DFT results

Q: What does MACE-MPA-0 (machine-learned potential) give for Pd_{S} (q = 0) in coldwellite (Pd3Ag2S) (24-atom host supercell, chemical potentials taken from the elemental phases)?
A: The formation energy E_f is 2.12 eV.

Q: What does r2SCAN meta-GGA give for the (11-20) surface of TiVC2 (P63/mmc) (4.5 Å film)?
A: The theoretical bandgap energy is 0.00 eV.

Task: estimate the rev-vdW-DF2 result for the (110) surface plane of orthorhombic IrCuAl2 (#67) (t_film = 8.6 Å) (remark: doubtful: it includes the strain energy of another functional's geometry).
Answer: γ_surf 1.80 J m⁻²

Task: estimate the PET-MAD-S 1.6 (machine-learned potential) result for the (100) surface plane of tetragonal BaCdAsF (#129) (t_film = 10.9 Å).
Answer: γ_surf 0.69 J m⁻²

Q: What does r2SCAN+D3(BJ) give for Rb_{i} (q = 0) in trigonal Rb2LiTiCl6 (#164) (periodic cell with 30 atoms)?
A: The theoretical widest DOS gap near the Fermi level EF is 2.571 eV and the theoretical energy of the lowest unoccupied state relative to the highest occupied state is 0.000 eV.

Task: estimate the r2SCAN meta-GGA result for orthorhombic Hf3TaNi2 (#42).
Answer: electronic density of states near the Fermi level (within about 0.4 eV) 0.938 states/eV per atom

Task: estimate the DFT (PBEsol) result for orthorhombic EuCuAuGe2 (#22).
Answer: mass density 9.961 g/cm³, average nearest-neighbour interatomic distance 2.634 Å, mean nearest-neighbour (NN) distance of copper for a coordination number of 4 2.524 Å and mean nearest-neighbour (NN) distance of gold for a coordination number of 4 2.524 Å

Q: What does r2SCAN meta-GGA give for tetragonal Ti4TaAl5 (#123)?
A: The atomic volume is 16.1 Å3/atom.

Task: estimate the HSE06 hybrid DFT result for orthorhombic W3GeSi5 (#42) (remark: doubtful: it includes the strain energy of another functional's geometry).
Answer: E_form -0.29 eV atom⁻¹

Task: estimate the DFT (PBEsol) result for the (11-20) surface plane of trigonal PbGeTeO6 (#149) (t_film = 5.1 Å).
Answer: theoretical min. direct gap 2.603 eV

Task: estimate the DFT-LDA result for the (11-20) surface plane of trigonal BaGaGeH (#156) (t_film = 8.6 Å).
Answer: E_vac − E_CBM 3.04 eV

Q: What does BLYP give for Ge_{Al} (site 2 of 2) in monoclinic In4GaAl3P8 (#8) (1 in every 6 substituted) (remark: doubtful: it includes the strain energy of another functional's geometry)?
A: The substitutional energy is 2.47 eV.

Q: What does vdW-DF2 give for the (11-20) surface of Mg2Pd4In3 (P-3m1) (4.5 Å film) (remark: doubtful)?
A: The electronic density of states near the Fermi level (within about 0.2 eV) is 0.455 states/eV per atom.

Task: estimate the DFT (PBEsol) result for a sheet of In7GaSe8 (remark: doubtful).
Answer: E_vac − E_CBM 4.38 eV

Q: What does r2SCAN meta-GGA give for monoclinic MgSc2CSn (#10)?
A: The lattice parameter a is 4.373 Å, the length of lattice vector b is 4.547 Å and the lattice constant c is 4.546 Å.

Q: What does r2SCAN meta-GGA give for the (100) surface plane of tetragonal MnGaAl2 (#139) (t_film = 5.6 Å) (remark: doubtful: two programs disagree under PBEsol)?
A: The spin polarisation in the vicinity of the Fermi level is -29.22 %.